P segregant at the Σ3 (112)[1-10] STGB in bcc W, areal solute density 1/0.74 nm⁻²
functional: PBEsol
remark: only its sign in r2SCAN was checked against measurements
Rice-Wang change in the work of separation per solute atom (negative if embrittling) (solute left where the cleavage finds it): -2.59 eV

Pt at the Mo(110)/TiN(111) coincidence interface with Ti-terminated TiN, solute coverage 1 atom per 0.98 nm², 14:13 coincidence cell, 0.8° rotation, TiN strained 0.2% and -2.7%
functional: PBEsol
remark: the same calculation in r2SCAN missed its lab check; an idealized interface, with no sites tried inside the TiN
Rice-Wang change in the work of separation per solute atom (negative if embrittling) (solute on the TiN fracture surface): -0.23 eV